Computed values

At the r²SCAN with HSE06's shift level, amorphous Si23Ge5Te72 (remark: a learned potential made the glass) shows a refractive index at a wavelength of 1550 nm of 3.291. According to r²SCAN+rVV10, amorphous Te0.66Ge0.22Se0.12 (remark: a learned potential made the glass) has a ρ of 5.243 g cm⁻³, a Young's modulus of 17.9 GPa, a mean coordination number (MCN) of 2.51, a bond length averaged over all bonds of 2.649 Å and a ΔE_form of 0.0369 eV atom⁻¹. According to r²SCAN+rVV10, amorphous Hf0.4Si0.34Al0.26O1.87 (remark: a learned potential made the glass) has a ρ of 5.425 g cm⁻³, a Young's modulus of 110 GPa, an average cation coordination number of 4.94, a bond length averaged over all bonds of 1.897 Å and a ΔE_form of -3.31 eV atom⁻¹. At the r²SCAN with HSE06's shift level, amorphous ZnInSnOx (Zn:In:Sn = 43:31:26) (remark: a learned potential made the glass) shows a refractive index at a wavelength of 633 nm of 2.111. According to r²SCAN+rVV10, amorphous In0.45Sn0.32Al0.23O1.66 (remark: a learned potential made the glass) has a ρ of 6.118 g cm⁻³, a Young's modulus of 116 GPa, an average cation coordination number of 5.48, a bond length averaged over all bonds of 2.060 Å and a ΔE_form of -2.08 eV atom⁻¹. According to r²SCAN with HSE06's shift, amorphous Ti0.74Hf0.19Ba0.07O1.93 (remark: a learned potential made the glass) has a computed Tauc bandgap Eg of 4.15 eV and a refractive index at a wavelength of 633 nm of 2.302. At the r²SCAN+rVV10 level, amorphous Si49B21Al15Ti15 oxide (remark: a learned potential made the glass) shows a ρ of 2.464 g cm⁻³, a Young's modulus of 67.7 GPa, an average cation coordination number of 3.92, a bond length averaged over all bonds of 1.644 Å and a ΔE_form of -2.94 eV atom⁻¹. According to r²SCAN+rVV10, amorphous Si oxynitride with 59% N (remark: a learned potential made the glass) has a ρ of 2.794 g cm⁻³, a Young's modulus of 174 GPa, an average cation coordination number of 4.00, a bond length averaged over all bonds of 1.704 Å and a ΔE_form of -1.70 eV atom⁻¹. At the DFT-r2SCAN level, amorphous W56Cu39P5 (remark: a learned potential made the glass) shows a ρ of 14.90 g cm⁻³, a mean coordination number (MCN) of 12.4, a bond length averaged over all bonds of 2.731 Å and a ΔE_form of 0.358 eV atom⁻¹. At the r²SCAN+rVV10 level, amorphous Zr0.71Si0.29Ox (remark: a learned potential made the glass) shows a ρ of 4.480 g cm⁻³, a Young's modulus of 99.5 GPa, an average cation coordination number of 5.64, a bond length averaged over all bonds of 2.028 Å and a ΔE_form of -3.42 eV atom⁻¹. According to DFT-r2SCAN, amorphous Ta0.65Al0.27Hf0.08O2.19 (remark: a learned potential made the glass) has a DC dielectric constant of 15.0. According to DFT-r2SCAN, amorphous Hf0.86Si0.08Al0.06O1.97 (remark: a learned potential made the glass) has a DC dielectric constant of 16.7. According to r²SCAN+rVV10, amorphous La41Zr30Ta29 oxide (remark: a learned potential made the glass) has a ρ of 6.742 g cm⁻³, a Young's modulus of 105 GPa, an average cation coordination number of 6.67, a bond length averaged over all bonds of 2.262 Å and a ΔE_form of -3.55 eV atom⁻¹. At the DFT-r2SCAN level, amorphous In66Sn20Ga14 oxide (remark: a learned potential made the glass) shows a DC dielectric constant of 15.7. According to r²SCAN with HSE06's shift, amorphous silicon oxynitride (N/(N+O) = 0.33) (remark: a learned potential made the glass) has a computed Tauc bandgap Eg of 5.16 eV and a refractive index at a wavelength of 633 nm of 1.636. At the r²SCAN+D3 level, amorphous Se0.51Ge0.27Sb0.22 (remark: a learned potential made the glass) shows an energy of formation per atom of -0.123 eV atom⁻¹. At the DFT-r2SCAN level, amorphous In0.38Sn0.24Al0.21Si0.17O1.7 (remark: a learned potential made the glass) shows a DC dielectric constant of 11.2. At the r²SCAN with HSE06's shift level, amorphous Al71Mg29 oxide (remark: a learned potential made the glass) shows a computed Tauc bandgap Eg of 5.05 eV and a refractive index at a wavelength of 633 nm of 1.665. At the r²SCAN+rVV10 level, amorphous Zn0.53In0.34Al0.13O1.24 (remark: a learned potential made the glass) shows a ρ of 5.771 g cm⁻³, a Young's modulus of 107 GPa, an average cation coordination number of 4.66, a bond length averaged over all bonds of 2.031 Å and a ΔE_form of -1.88 eV atom⁻¹. At the r²SCAN with HSE06's shift level, amorphous S-Ge (20 at.% Ge, balance S) (remark: a learned potential made the glass) shows a refractive index at a wavelength of 1550 nm of 2.061. According to r²SCAN+rVV10, amorphous Se0.6As0.24Sb0.16 (remark: a learned potential made the glass) has a ρ of 4.779 g cm⁻³, a Young's modulus of 17.0 GPa, a mean coordination number (MCN) of 2.48, a bond length averaged over all bonds of 2.519 Å and a ΔE_form of -0.0903 eV atom⁻¹. At the a learned potential level, amorphous silicon tantalum oxynitride (Si0.8Ta0.2O1.208N0.595) shows a ρ of 3.720 g cm⁻³, an atomic number density of 72.71 atoms/nm³ and an average cation coordination number of 4.188. At the r²SCAN+rVV10 level, amorphous Se0.52As0.39Ge0.09 (remark: a learned potential made the glass) shows a ρ of 4.429 g cm⁻³, a Young's modulus of 17.5 GPa, a mean coordination number (MCN) of 2.57, a bond length averaged over all bonds of 2.430 Å and a ΔE_form of -0.0583 eV atom⁻¹. At the r²SCAN with HSE06's shift level, amorphous In0.6Si0.3Zn0.1O1.6 (remark: a learned potential made the glass) shows a computed Tauc bandgap Eg of 2.88 eV and a refractive index at a wavelength of 633 nm of 1.900. At the DFT-r2SCAN level, amorphous Si92Al8 oxynitride with 82% N (remark: a learned potential made the glass) shows a DC dielectric constant of 8.23. At the DFT-r2SCAN level, amorphous Si0.66Al0.34O1.83 (remark: a learned potential made the glass) shows a DC dielectric constant of 4.52. According to DFT-r2SCAN, amorphous Fe60B28Co12 (remark: a learned potential made the glass) has a ρ of 7.355 g cm⁻³, a mean coordination number (MCN) of 12.1, a bond length averaged over all bonds of 2.416 Å and a ΔE_form of -0.0244 eV atom⁻¹. At the DFT-r2SCAN level, amorphous Co60P25Zr15 (remark: a learned potential made the glass) shows a ρ of 7.504 g cm⁻³, a mean coordination number (MCN) of 11.5, a bond length averaged over all bonds of 2.586 Å and a ΔE_form of -0.424 eV atom⁻¹. According to DFT-r2SCAN, amorphous Si31As12Se57 (remark: a learned potential made the glass) has a DC dielectric constant of 6.79. At the r²SCAN with HSE06's shift level, amorphous silicon zirconium oxynitride (Si0.79Zr0.21O0.332N1.112) (remark: a learned potential made the glass) shows a computed Tauc bandgap Eg of 3.63 eV and a refractive index at a wavelength of 633 nm of 2.118. At the DFT-r2SCAN level, amorphous Ti0.6Zr0.4Ox (remark: a learned potential made the glass) shows a DC dielectric constant of 28.6. According to DFT-r2SCAN, amorphous In0.38Sn0.36Al0.18Hf0.08O1.72 (remark: a learned potential made the glass) has a DC dielectric constant of 14.5.